crystal & symmetry & system & method & remark & result \\
\hline
(001)Si/SiO$_{2}$ structure (model no. 2) & - & Si atom (bonded to 1 O at 1.61 Å, 1 H at 1.67 Å and 2 Si at 2.36 to 2.46 Å; bonded to the added H; 0.1 Å into the Si from the interface) at interstitial H (charge +1; 0.2 Å into the Si from the interface) in a stack & HSE06 ΔSCF & atoms' shifts narrowly missed their lab check; one small model of the interface; includes a wider rearrangement of the stack; atoms move off their sites; the frozen core made Si's shifts 12% too large in test molecules & BE(Si 2p) − mean BE(Si 2p inside defect-free Si) 2.64 eV \\
4H-carborundum & - & F substitutional on C, 4H polytype, charge +1, on the C site with 4 Si at 1.89 Å, atom: Si with 1 F at 1.80 Å and 3 C at 1.82 to 1.86 Å, 1.8 Å from the defect & HSE06 ΔSCF on r2SCAN geometries & such values missed their lab check; the frozen core may make Si's shifts 10 to 20% too large & silicon 2p core-electron binding energy minus its value at the same site in the defect-free lattice 1.52 eV; Si 2p core-level shift with respect to the site-averaged pristine bulk value 1.54 eV \\
Si (elemental silicon) & - & Hf at a substitutional site, charge 0, atom: Si with 3 Si at 2.34 Å and 1 Hf at 2.59 Å, 2.6 Å from the defect & PBEsol ΔSCF on r2SCAN geometries & such values missed their lab check; one k-point can split like atoms by about 0.3 eV; the frozen core may make Si's shifts 10 to 20% too large & Si 2p core-level shift (CLS) referenced to the ideal bulk crystal -0.63 eV \\
SiO$_{2}$ on strained Si$_{0.75}$Ge$_{0.25}$(001) lattice-matched in plane to Si & - & Si atom (bonded to 4 O at 1.61 to 1.64 Å; 3.3 Å from the defect's centre; 3.0 Å into the amorphous SiO2 from the interface) at interstitial H (charge +1; 4.5 Å into the amorphous SiO2 from the interface) in a stack & r2SCAN ΔSCF on HSE06 geometries & atoms' shifts narrowly missed their lab check; one small model of the interface; the alloy is an ordered stand-in; the frozen core made Si's shifts 12% too large in test molecules & Si 2p chemical shift relative to the same atom in the absence of the defect 0.64 eV \\
SiO$_{2}$ on 4H-SiC(0001) and (000-1) & - & Si atom (bonded to 2 O at 1.61 to 1.68 Å and 1 C at 1.88 Å; 1.5 Å from the defect's centre; 1.1 Å into the amorphous SiO2 from the interface at the C face (000-1) of 4H-SiC) at an O vacancy (charge 0; 1.7 Å into the amorphous SiO2 from the interface at the C face (000-1) of 4H-SiC) in a stack & r2SCAN ΔSCF on HSE06 geometries & atoms' shifts narrowly missed their lab check; one small model of the interface; the frozen core made Si's shifts 12% too large in test molecules; includes this model's interface dipole & Si 2p core-level shift relative to the mean binding energy inside defect-free 4H-SiC 1.25 eV \\
bixbyite indium sesquioxide & - & complex formed by a Si substitutional on In and an In monovacancy, charge -2, on the In site with 6 O at 2.18 Å and the In site with 6 O at 2.13 to 2.23 Å, atom: Si with 4 O at 1.63 to 1.68 Å, part of the defect & r2SCAN ΔSCF & such values missed their lab check; the frozen core may make Si's shifts 10 to 20% too large & ΔE$_{B}$(Si 2p) relative to Si_In (q = +1) -1.52 eV; initial-state Si 2p binding-energy shift with respect to the Si_In defect with charge +1 -1.88 eV; core-hole screening contribution to the Si 2p binding-energy shift with respect to substitutional Si_In with charge +1 0.36 eV \\
α-quartz SiO2 & P3221 & Sn on Si's site next to a vacancy of O, charge 0, atom: Si with 3 O at 1.60 to 1.61 Å and 1 Sn at 2.59 Å, 1.6 Å from the defect & HSE06 ΔSCF on r2SCAN geometries & such values missed their lab check; the frozen core may make Si's shifts 10 to 20% too large & Si 2p core-level shift (CLS) referenced to the ideal bulk crystal -0.05 eV \\
HfO2/SiO2 on Si(001) (model 2) & - & Si atom (bonded to 1 H at 1.49 Å and 3 Si at 2.32 to 2.37 Å; 0.7 Å into the Si from the Si/SiO2 interface at the channel's upper face) in a stack & r2SCAN ΔSCF on HSE06 geometries & atoms' shifts narrowly missed their lab check; one small model of the interface; the frozen core made Si's shifts 12% too large in test molecules & Si 2p core-level shift with respect to the mean binding energy in the silicon interior 0.09 eV \\
monoclinic-phase (001) HfO$_{2}$ on top of a-SiO$_{2}$ & - & Si atom (bonded to 4 O at 1.59 to 1.64 Å; 2.2 Å from the defect's centre; 3.0 Å into the amorphous SiO2 from the interface) at interstitial H (charge +1; 2.2 Å into the amorphous SiO2 from the interface) in a stack & HSE06 ΔSCF & atoms' shifts narrowly missed their lab check; one small model of the interface; includes a wider rearrangement of the stack; the frozen core made Si's shifts 12% too large in test molecules & Si 2p chemical shift relative to the same atom in the absence of the defect 0.28 eV \\
monoclinic gallia & - & complex formed by a Si substitutional on Ga and an O self-interstitial, charge -1, on the Ga site with 4 O at 1.84 to 1.87 Å, atom: Si with 5 O at 1.70 to 1.78 Å, part of the defect & r2SCAN ΔSCF & such values missed their lab check; the frozen core may make Si's shifts 10 to 20% too large & ΔE$_{B}$(Si 2p) relative to Si_Ga (q = +1) -1.08 eV; initial-state Si 2p binding-energy shift with respect to the Si_Ga defect with charge +1 -0.93 eV; core-hole screening contribution to the Si 2p binding-energy shift with respect to substitutional Si_Ga with charge +1 -0.15 eV \\
beta-trisilicon tetranitride & - & complex formed by a C substitutional on Si and a N monovacancy, charge +1, on the N site with 3 Si at 1.73 Å, atom: Si with 3 N at 1.74 to 1.76 Å, 1.6 Å from the defect & HSE06 ΔSCF on r2SCAN geometries & such values missed their lab check; the frozen core may make Si's shifts 10 to 20% too large & Si 2p core-level shift (CLS) referenced to the ideal bulk crystal 0.05 eV \\
amorphous SiO2 on amorphous InGaZnO4 (model 2) & - & Si atom (bonded to 1 H at 1.47 Å and 3 O at 1.61 to 1.64 Å; bonded to the added H; 3.4 Å into the amorphous SiO2 from the interface) at an O vacancy with added H (charge +1; 2.8 Å into the amorphous SiO2 from the interface) in a stack & HSE06 ΔSCF & atoms' shifts narrowly missed their lab check; one small model of the interface; atoms move off their sites; the frozen core made Si's shifts 12% too large in test molecules & Si 2p chemical shift relative to the same atom in the absence of the defect 0.95 eV \\